amorphous InGaZnO4, O atom (bonded to 1 In, 1 Ga and 1 Zn; 2.83 Å from the defect) at an O vacancy holding one H (charge +1; as H on metal; the missing O was bonded to 2 Ga and 1 Zn; nearest metals Zn at 2.2 Å, Ga at 2.2 Å, Ga at 2.4 Å, Zn at 2.8 Å and Ga at 3.2 Å); HSE06 on r2SCAN geometries (remark: such values missed their lab check; a learned potential made the glass); ¹⁷O C_Q 5.53 MHz
amorphous In-Ga-Zn-O (In:Ga:Zn = 2:1:1), O atom (bonded to 1 In, 1 Ga and 1 Zn; 2.94 Å from the defect) at an O vacancy (charge 0; the missing O was bonded to 2 In and 2 Zn; nearest metals Zn at 1.6 Å, In at 1.9 Å, In at 2.2 Å, Zn at 2.4 Å and In at 3.5 Å); HSE06 on r2SCAN geometries (remark: such values missed their lab check; a learned potential made the glass); ¹⁷O C_Q 5.09 MHz